According to transition-state theory on r²SCAN+rVV10, the reaction O-H* + MoO2Cl2 → O-MoO2Cl* + HCl at a full inhibitor layer of bis(dimethylamino)dimethylsilane (bound by SiMe2(NMe2)2 + H* → SiC4H12N* + C2H7N; 0.7 per nm²) on SiOCH model surface of methylated a-SiO2 (2.8 Si-CH3/nm², 1.4 OH/nm²) (1.45 nm² supercell, gas pressure 10 Pa) (remark: not checked against measurements; one patch of a glass that a learned potential made; the slab may have a lower form; with estimated vibrations) has a Arrhenius activation energy of the reaction from the adsorbed state (400 °C) of 1.01 eV, a log10 of the prefactor of the reaction from the adsorbed state in s⁻¹ (400 °C) of 12.5, a log10 of the rate constant of the reaction from the adsorbed state in s⁻¹ (400 °C) of 5.0, a log10 of the reverse rate constant in s⁻¹ (400 °C) of 8.8, a Arrhenius activation energy of desorption of the gaseous product (400 °C) of 0.26 eV and a log10 of the prefactor of desorption of the gaseous product in s⁻¹ (400 °C) of 14.9. At the transition-state theory on rev-vdW-DF2//r²SCAN+rVV10 level, the reaction N-H* + MoF6 → N-MoF5* + HF on a-Si3N4 slab terminated by NH2 (4.3 nm⁻²) and NH (4.3 nm⁻²) (1.16 nm² supercell, gas pressure 10 Pa) (remark: this method missed its lab check on sticking probabilities; a lower path may exist; its edge-sharing tetrahedra may be unusually reactive; one patch of a glass that a learned potential made; the slab has a lower form) shows a Arrhenius activation energy of the reaction from the adsorbed state (250 °C) of 0.48 eV, a log10 of the rate constant of the reaction from the adsorbed state in s⁻¹ (250 °C) of 7.5, a log10 of the reverse rate constant in s⁻¹ (250 °C) of 9.2 and a log10 of the reaction probability per collision (250 °C) of -2.2.